M-phase (P21/c) HfO2 (111) film with 3 layers of metal ions and vacuum on both sides, surface oxygen replaced by fluorine (2 F per O), 4 O exchanged per side per 49 Å²; r2SCAN+rVV10 (remark: not checked against measurements); surface relaxation of the metal-layer spacing d_1,2 compared with the bulk crystal (first layer outermost, mean of both surfaces): 2.9 %
M-phase (P21/c) Hf0.5Zr0.5O2 (-111) film with 5 layers of metal ions and vacuum on both sides, Hf/Zr/Hf/Zr plane sequence, 4 O replaced per side per 44 Å² cell, with 2 F for every O removed; r2SCAN+rVV10 (remark: not checked against measurements); Δd_1,2/d_bulk (cation layers counted from the higher-vacuum-level face): 5.1 %; Δd_2,3/d_bulk (cation layers counted from the higher-vacuum-level face): 0.3 %; Δd_3,4/d_bulk (cation layers counted from the higher-vacuum-level face): 0.3 %
6-cation-layer free-standing (0001) slab of hexagonal wurtzite GaN (P63mc), 2×2 slab, positive and negative faces covered with OH⁻ and H⁺, respectively, at 3 per 35 Å² each; r2SCAN+rVV10 (remark: not checked against measurements); Δd_1,2/d_bulk (cation layers counted from the positive-polarization face): 8.4 %; Δd_2,3/d_bulk (cation layers counted from the positive-polarization face): -0.3 %; Δd_3,4/d_bulk (cation layers counted from the positive-polarization face): 0.0 %
free-standing α-PbO2-type (Pbcn) SnO2(100) slab with 2 cation layers, indices based on a 4.7 × 5.7 × 5.2 Å unit cell, bare surfaces; r2SCAN+rVV10 (remark: this method missed its lab check); surface relaxation of the metal-layer spacing d_1,2 compared with the bulk crystal (first layer outermost, mean of both surfaces): -4.1 %
a free-standing (01-12) film of 8 cation layers cut from α (corundum, R-3c) Al2O3, indexed on a 4.8 × 4.8 × 13.0 Å cell, with 1 × (O replaced by 2 Cl) on each face per 24 Å² cell; r2SCAN+rVV10 (remark: not checked against measurements); surface relaxation of the metal-layer spacing d_1,2 compared with the bulk crystal (first layer outermost, mean of both surfaces): 32.8 %; surface relaxation of the metal-layer spacing d_2,3 compared with the bulk crystal (first layer outermost, mean of both surfaces): -1.5 %; surface relaxation of the metal-layer spacing d_3,4 compared with the bulk crystal (first layer outermost, mean of both surfaces): 0.5 %; surface relaxation of the metal-layer spacing d_4,5 compared with the bulk crystal (first layer outermost, mean of both surfaces): -0.3 %